| formula | space group | system | method | site-averaged isomer shift δ_IS (rel. to Ru metal) [mm/s] |
|---|---|---|---|---|
| Zr₂TiRu₅B₂ | #127 | Mössbauer signal from 99Ru nuclei | r²SCAN | -0.13 |
| Ru₄Al₃B₂ | #123 | Mössbauer signal from 99Ru nuclei | r²SCAN | -0.37 |
| MnRu₅Al₆ | #65 | Mössbauer signal from 99Ru nuclei | r²SCAN | -0.40 |
| Ru₆CuP₄ | #187 | Mössbauer signal from 99Ru nuclei | r²SCAN | -0.44 |
| Ti₄VRu₃ | #47 | Mössbauer signal from 99Ru nuclei | r²SCAN | 0.05 |
| Zr4TiRu5 | P4/mmm | 99Ru Mössbauer spectrum | r²SCAN | -0.04 |
| Sc3VRu4 | P4/mmm | 99Ru Mössbauer spectrum | r²SCAN | -0.06 |
| Y₂Ru₅InB₂ | #127 | Mössbauer signal from 99Ru nuclei | r²SCAN | -0.31 |
| MnRu₃Ir₁₂ | #123 | Mössbauer signal from 99Ru nuclei | r²SCAN | -0.19 |
| CrRu₆Ir₂ | #12 | Mössbauer signal from 99Ru nuclei | r²SCAN | 0.00 |
| Yb₂Ru₃RhSi₄ | #115 | Mössbauer signal from 99Ru nuclei | r²SCAN | -0.29 |
| ordered Hf₀.₂₅Zr₀.₇₅Ru | #166 | Mössbauer signal from 99Ru nuclei | r²SCAN | -0.06 |
| LaSc₅Ru₆ | #71 | Mössbauer signal from 99Ru nuclei | r²SCAN | -0.18 |
| Ti₆Ru₅Ga | #71 | Mössbauer signal from 99Ru nuclei | r²SCAN | 0.05 |
| Y₃ScRu₈ | #160 | Mössbauer signal from 99Ru nuclei | r²SCAN | 0.16 |
| Ta2Ru5B2P | P4/mbm | 99Ru Mössbauer spectrum | r²SCAN | -0.25 |